formula & functional & remark & result \\
\hline
R-3m LiCoO2(0001) on Pnnm FeSe2(001) & r²SCAN+rVV10 & - & work of separation 0.707 J/m²; shortest distance across 2.68 Å; interface dipole -2.68 eV \\
Na (100) (Im-3m)/Cu2ZnGeTe4 (001) (I-4) interface & r²SCAN+rVV10 & this method failed a lab check: work of separation & work of separation 1.61 J/m² \\
Ag (110) (Fm-3m)/Cu2S (101) (P4_32_12) interface & r²SCAN+rVV10 & this method failed a lab check: work of separation & work of separation 1.31 J/m² \\
Fm-3m Ag(100) on I-43d Bi4Si3O12(100), fit 4 & r²SCAN+rVV10 & this method failed a lab check: work of separation & work of separation 0.626 J/m² \\
KTaO3 (110) (Pm-3m)/CaS (100) (Fm-3m) interface, coincidence cell 2 & r²SCAN+rVV10 & - & work of separation 0.815 J/m²; shortest distance across 2.19 Å; interface dipole 0.0783 eV \\
KBr (110) (Fm-3m)/Na5NpO6 (010) (C2/m) interface & r²SCAN+rVV10 & - & work of separation 0.387 J/m²; shortest distance across 2.74 Å; interface dipole 1.03 eV \\
P6/mmm TiB2(0001) on P63mc CdS(0001)A, fit 3 & r²SCAN+rVV10 & this method failed a lab check: work of separation & work of separation 3.45 J/m² \\
NbGa3 (101) (I4/mmm)/Au (111) (Fm-3m) interface & r²SCAN+rVV10 & - & work of separation 2.75 J/m²; shortest distance across 2.47 Å; contact potential -0.734 eV \\
Sr2Ta2O7 (010) (Cmcm)/ZnAl2O4 (110) (Fd-3m) interface & r²SCAN+rVV10 & - & work of separation 1.26 J/m²; shortest distance across 1.85 Å; interface dipole -1.98 eV \\
CuInTe2 (110) (I-42d)/Te (10-10) (P3_121) interface & r²SCAN+rVV10 & - & work of separation 0.478 J/m²; shortest distance across 2.63 Å; interface dipole 0.363 eV \\
Cu (111) (Fm-3m)/CaSe (100) (Fm-3m) interface & r²SCAN+rVV10 & this method failed a lab check: work of separation & work of separation 0.967 J/m² \\
Cs2P3 (001) (Fmmm)/AlN (10-10) (P6_3mc) interface & r²SCAN+rVV10 & - & work of separation 0.263 J/m²; shortest distance across 3.15 Å; interface dipole -1.25 eV \\